DFT results

r²SCAN predicts that Cr3S6Zr (C2/m, #12) has a formation energy per atom of -1.17 eV per atom.
r²SCAN predicts that Fe3Pt (P4/mbm) has a formation energy per atom of -0.17 eV per atom.